Computed values

| formula | case | method | remark | result |
|---|---|---|---|---|
| aqueous-phase silicon–nitrogen bond scission by two HF in silicon nitride modeled as the Si(OH)3-N(SiH3)2 cluster | associative reaction path, 1 M etchant as a preformed complex, 3 added explicit waters | PBE0-D3(BJ)/SMD//B3LYP-D4 | this method missed its lab check; in ωB97M-V/SMD it lies below a neighboring minimum, so is no barrier from that side | free energy of the hydrogen-transfer transition state TS2 with respect to the isolated reactants at 25 °C 35.2 kJ mol⁻¹ |
| aqueous cleavage of the B-O bond of B(OH)2-OSi(OH)3 (a cluster model of borosilicate glass) by acetic acid | extra explicit waters: 3, etchant: 1 M, mechanism: associative | ωB97M-V/SMD//B3LYP-D4 | this method missed its lab check; in ωB97M-V/SMD it lies below a neighboring minimum, so is no barrier from that side | free energy of the hydrogen-transfer transition state TS2 with respect to the isolated reactants at 25 °C 52.9 kJ mol⁻¹ |
| the aqueous cleavage of the Si-O bond of Si(OH)2F-OSi(OH)3 (a cluster model of SiO2) by water (helped by H2PO4⁻) | 3 further explicit waters, etchant at 1 mol/L, associative path | r²SCAN-D4/SMD//B3LYP-D4 | this method missed its lab check; in ωB97M-V/SMD it lies below a neighboring minimum, so is no barrier from that side | Gibbs free energy of TS2 (2 H transfers) relative to the separated reactants at 25 °C 7.0 kJ mol⁻¹; G_rel of the 4th TS (Si–O bond-breaking step, 25 °C, separated reactants as reference) 29.5 kJ mol⁻¹ |
| Ge-Ge bond oxidation by aqueous peracetic acid (Ge cluster model GeH2F-GeH3) | microsolvated by 3 additional H2O, c(etchant) = 1 mol/L, oxidation in multiple steps | ωB97M-V/SMD//B3LYP-D4 | this method missed its lab check; probably too high, as this functional overestimates saddles with a long O-O bond | Gibbs free energy change from the free reactants to the second transition state (Ge–O bond forms as the Ge–Ge and O–O bonds break, with 2 hydrogen transfers) at 25 °C 127.5 kJ mol⁻¹ |
| wet-etch step in which acid hydrolysis with H3O⁺(aq) breaks the B-O bond of BF2-OSi(OH)3 (model cluster for borosilicate glass) | extra explicit waters: 3, etchant: 1 M, mechanism: associative | PBE0-D3(BJ)/SMD//B3LYP-D4 | this method missed its lab check; in ωB97M-V/SMD it lies below a neighboring minimum, so is no barrier from that side; probably too high, as the hydronium must stay beside the bond | free energy of the hydrogen-transfer transition state TS2 with respect to the isolated reactants at 25 °C 5.2 kJ mol⁻¹ |
| OH⁻ attack on a SiH2(GeH3)-GeH3 cluster representing SiGe with Si–Ge bond rupture in aqueous medium | extra explicit waters: 3, etchant: 1 M, mechanism: associative | r²SCAN-D4/SMD//B3LYP-D4 | this method missed its lab check; no saddle was found, so a constrained structure stands in for it; in ωB97M-V/SMD it lies below a neighboring minimum, so is no barrier from that side | G(TS2) − G(separated reactants) for the Si–Ge bond-breaking step at 25 °C 36.3 kJ mol⁻¹ |
| bond-cleaving attack of water, assisted by ethylenediamine (en), on the Si–N bond of the Si3N4 cluster model SiF3-N(SiH3)2 in the aqueous phase | extra explicit waters: 3, etchant: 1 M, mechanism: associative | PBE0-D3(BJ)/SMD//B3LYP-D4 | this method missed its lab check; in ωB97M-V/SMD it lies below a neighboring minimum, so is no barrier from that side | Gibbs free energy of TS2 (2 H transfers) relative to the separated reactants at 25 °C -4.2 kJ mol⁻¹ |
| aqueous cleavage of the Si-O bond of Si(OH)2-O in the ring Si(OH)2O(Si(OH)2O) (a cluster model of strained SiO2) by HF | extra explicit waters: 3, etchant: 1 M, mechanism: associative | PBE0-D3(BJ)/SMD//B3LYP-D4 | this method missed its lab check; in ωB97M-V/SMD it lies below a neighboring minimum, so is no barrier from that side | free energy of the second transition state (Si–O bond breaking and hydrogen transfer) with respect to the isolated reactants at 25 °C -28.5 kJ mol⁻¹ |
| the aqueous cleavage of the Ge-H bond of Ge(GeH3)2(OH)-H (a cluster model of germanium) by OH⁻ | 3 further explicit waters, etchant at 1 mol/L, associative path | PBE0-D3(BJ)/SMD//B3LYP-D4 | this method missed its lab check; no saddle was found, so a constrained structure stands in for it | G(TS2) − G(separated reactants) for the Ge–H bond-breaking step at 25 °C 100.0 kJ mol⁻¹ |
| neutral aqueous hydrolysis of GeH(OH)2–SiH3 (a cluster mimicking SiGe) at the Ge–Si bond | +3 explicit H2O, pure H2O, direct, no adduct | r²SCAN-D4/SMD//B3LYP-D4 | this method missed its lab check; in ωB97M-V/SMD it lies below a neighboring minimum, so is no barrier from that side | Gibbs free energy of TS2 (2 H transfers) relative to the separated reactants at 25 °C 132.6 kJ mol⁻¹ |
| Si–Si bond-breaking reaction between water and SiH(GeH3)2-SiH3 (a cluster representing SiGe) under aqueous conditions | +3 explicit H2O, pure H2O, direct, no adduct | PBE0-D3(BJ)/SMD//B3LYP-D4 | this method missed its lab check; in ωB97M-V/SMD it lies below a neighboring minimum, so is no barrier from that side | Gibbs free energy of TS2 (3 H transfers) relative to the separated reactants at 25 °C 123.0 kJ mol⁻¹ |
| the aqueous cleavage of the Ge-Ge bond of GeH(SiH3)2-GeH3 (a cluster model of SiGe) by HF2⁻ | 3 further explicit waters, etchant at 1 mol/L, direct path with no adduct | ωB97M-V/C-PCM//B3LYP-D4 | this method missed its lab check; no saddle was found, so a constrained structure stands in for it; a structure keeps a stray imaginary mode | free energy of the Ge–O bond-forming/H-transfer transition state TS2 at 25 °C relative to the reactants at infinite separation 163.0 kJ mol⁻¹ |
| aqueous SiH(GeH3)2-GeH3 + F⁻ reaction (Si–Ge cleavage, SiGe cluster model) | extra explicit waters: 3, etchant: 1 M, mechanism: associative | LC-ωPBE-D3(BJ)/SMD//B3LYP-D4 | this method missed its lab check; no saddle was found, so a constrained structure stands in for it | G(TS2) − G(separated reactants) for the Si–Ge bond-breaking step at 25 °C 104.7 kJ mol⁻¹ |
| the aqueous cleavage of the Si-O bond of Si(OH)3-OSi(OH)3 (a cluster model of SiO2) by acid hydrolysis with H3O⁺ | 4 further explicit waters, etchant at 1 mol/L, associative path | PBE0-D3(BJ)/SMD//B3LYP-D4 | this method missed its lab check; in ωB97M-V/SMD it lies below a neighboring minimum, so is no barrier from that side; probably too high, as the hydronium must stay beside the bond | free energy of the hydrogen-transfer transition state TS2 with respect to the isolated reactants at 25 °C 71.7 kJ mol⁻¹ |
| the aqueous cleavage of the Si-N bond of SiH(NH2)2-NHSiH3 (a cluster model of hydrogen-rich nitride or polysilazane) by HF | 3 further explicit waters, etchant at 1 mol/L, associative path | ωB97M-V/C-PCM//B3LYP-D4 | this method missed its lab check; in ωB97M-V/SMD it lies below a neighboring minimum, so is no barrier from that side | free energy of the hydrogen-transfer transition state TS2 with respect to the isolated reactants at 25 °C -3.5 kJ mol⁻¹; Gibbs free energy of the fourth transition state (H transfer) relative to the separated reactants at 25 °C -20.4 kJ mol⁻¹ |
| the aqueous cleavage of the Ge-O bond of Ge(OH)3-OH by HF | 3 further explicit waters, etchant at 1 mol/L, associative path | ωB97M-V/SMD//B3LYP-D4 | this method missed its lab check; in ωB97M-V/SMD it lies below a neighboring minimum, so is no barrier from that side | free energy of the hydrogen-transfer transition state TS2 with respect to the isolated reactants at 25 °C 12.5 kJ mol⁻¹ |